DFT results

[r²SCAN] trigonal Y₂HfN₃ (space group P-3m1): V/N = 13.4 Å3/atom
[PBEsol] CaMoO4 (space group I41/amd), V substituting for Mo, 1 in 6: ΔE_sub = 1.09 eV
[PBEsol] monoclinic Co₃PtCu₄ (space group P2/m), neutral antisite platinum on the cobalt sublattice (PtCo) (next to 6 Co, 4 Cu and 2 Pt), 32-site supercell: density of states within about 0.4 eV of the Fermi energy = 0.969 states/eV per atom, spin polarization near E_F = -55.71 %, total magnetization of the cell = 17.91 Bohr magnetons, highest spin magnetic moment among all atomic sites = 1.745 Bohr magnetons
[r²SCAN] GaAl4N5 (space group I-4), (100) surface, 7.0 Å film: ionization potential (IP) = 5.89 eV
[HSE06] orthorhombic BaHfSe₃ (space group Cmcm), (001) slab, 5.2 Å thin film: γ_surf = 0.29 J/m2
[MS0] tetragonal Ti₄NbAl₁₁ (space group P4mm), neutral vacant aluminum site (VAl) (site 4 of 7), pure-element reservoirs, 64-atom supercell (remark: doubtful: it includes the strain energy of another functional's geometry): E_f = 2.41 eV
[LDA] Pb2CdSnTe4 (space group P4mm), (110) surface, 9.5 Å film: electron affinity χ = 4.41 eV
[r²SCAN] trigonal ordered In₀.₇₅Al₀.₂₅As₀.₅Sb₀.₅ (space group P3m1), tellurium replacing antimony (TeSb) (site 2 of 2), site fraction 1/8: computed E_LUMO − E_HOMO = 0.000 eV
[r²SCAN] rhombohedral Hf₂Nb₂VC₅ (space group R-3m), neutral vacant carbon site (Va_{C}) (next to 6 Hf), 40-site supercell: mean outward NN displacement Δr around the defect = 0.055 Å, largest host-atom relaxation distance = 0.056 Å
[r²SCAN+rVV10] In3GaSe4 (space group Cm), sheet, 1 layer (remark: doubtful): hole effective mass (harmonic mean over directions) = 5.462 m_e
[r²SCAN+rVV10] cubic NiSeS (space group P2₁3), (001) slab, 14.2 Å thin film: work function φ = 5.02 eV
[HSE06] Cs2MoBr6 (space group Fm-3m): highest spin magnetic moment among all atomic sites = 1.761 Bohr magnetons
[PET-MAD-S 1.6 (machine-learned potential)] rhombohedral Ca₄MgTe₅ (space group R-3m), (11-20) slab, 4.4 Å thin film: γ_surf = 0.51 J/m2
[r²SCAN] MgAl₂O₄ spinel, tellurium replacing magnesium (TeMg), site fraction 1/8 (remark: doubtful: two programs disagree under PBEsol): ΔE_sub = 9.62 eV
[PET-MAD-S 1.6 (machine-learned potential)] rhombohedral ZnGeN₂ (space group R3m): heat of formation = -0.19 eV atom⁻¹
[HSE06] trigonal La₂LuScO₆ (space group P3m1), (11-20) slab, 3.7 Å thin film: ionization potential (IP) = 4.81 eV
[r²SCAN+rVV10] tetragonal Y₃PdCu₂ (space group P4/mmm), (110) slab, 4.9 Å thin film: γ_surf = 1.24 J/m2
[PBEsol] rhombohedral K₄BeP₂ (space group R-3m), antimony replacing phosphorus (SbP), site fraction 1/14: computed largest energy gap near the Fermi level = 1.157 eV, computed E_LUMO − E_HOMO = 1.157 eV
[r²SCAN+SOC] orthorhombic MoPd₂ (space group Cmcm), (100) slab, 8.2 Å thin film: density of states within about 0.2 eV of the Fermi energy = 1.146 states/eV per atom
[revM11] triclinic SrCuW₂O₈ (space group P-1) (remark: doubtful): computed largest energy gap near the Fermi level = 9.065 eV
[rVV10] NbS3-I (space group P-1), Si substituting for S (site 4 of 6), 1 in 24: density of states within about 0.4 eV of the Fermi energy = 0.200 states/eV per atom
[r²SCAN+rVV10] tetragonal Nb₈Ni (space group I4/mmm): density of states within about 0.2 eV of the Fermi energy = 0.932 states/eV per atom
[r²SCAN] rhombohedral MnFe₃Co₃ (space group R3m): density of states within about 0.2 eV of the Fermi energy = 0.785 states/eV per atom, spin polarization near E_F = -60.14 %, highest spin magnetic moment among all atomic sites = 3.383 Bohr magnetons
[HISS] orthorhombic MgScPt (space group Pnma), (001) slab, 16.5 Å thin film: density of states within about 0.2 eV of the Fermi energy = 0.448 states/eV per atom
[HSE06] tetragonal Zr₄TaC₄ (space group I4/m), (100) slab, 7.3 Å thin film: work function φ = 3.27 eV
[PBEsol] Sc2AlN3 (space group P21/m): heat of formation = -1.75 eV atom⁻¹
[PBEsol] orthorhombic Sr₂CaAu (space group Pnma), (100) slab, 11.9 Å thin film: γ_surf = 0.60 J/m2
[PBEsol] La2Pt3AuAl4 (space group P-4m2), neutral Pt vacancy (5-fold site), 40-atom cell, from the pure elements: E_f = 3.24 eV
[HSE12s] rhombohedral Fe₂PtNi (space group R-3m), (11-20) slab, 3.9 Å thin film (remark: doubtful: it includes the strain energy of another functional's geometry): γ_surf = 1.43 J/m2
[MACE-MPA-0 (machine-learned potential)] cubic Co₄CuSe₈ (space group F-43m), (001) slab, 4.9 Å thin film: γ_surf = 0.37 J/m2
[vdW-DF2] orthorhombic Ag₅Sn (space group Cmmm) (remark: doubtful: it relaxed to a cell whose proportions differ from the given one's by over 8%): density of states within about 0.2 eV of the Fermi energy = 0.360 states/eV per atom
[r²SCAN] orthorhombic La₃ZnCd₂Ga₉ (space group F222): theoretical density = 7.085 g/cc, average nearest-neighbor distance = 2.697 Å, cell parameter a = 6.250 Å, lattice constant b = 10.67 Å, cell length c = 18.76 Å, mean bond length at the Zn site for 4-fold coordination = 2.557 Å